4H-silicon carbide, interstitial platinum diffusion, neutral; CCSD(T) embedded in RPA+ (remark: this method missed its lab check); Em in the (0 0 1) plane 0.86 eV
polar orthorhombic hafnium oxide, interstitial lithium diffusion, +1 charge state; r2SCAN meta-GGA; energy barrier for migration along [0 0 1] 1.15 eV; activation barrier for migration along the (0 1 0) plane (upper bound) 1.76 eV; upper bound for the barrier height of long-range 3-D migration 3.03 eV
θ-alumina, interstitial lanthanum diffusion, +3 charge state; HSE06 hybrid DFT; energy barrier for migration along [0 1 0] 1.49 eV
TiO2, Ti migration by the vacancy mechanism, anatase, charge -4; RPA+ on HSE06's orbitals (remark: not checked against measurements); E_mig for a single NN jump of 3.05 Å 1.92 eV